Simulation summary

AgBiTe2 in P4/mmm
functional: RPA@r2SCAN
remark: doubtful: it includes the strain energy of another functional's geometry
energy relative to the R3m structure: -68.66 meV/atom

CaInI3 in Cmcm
functional: vdW-DF3-opt1
energy relative to the R3m structure: -103.1 meV/atom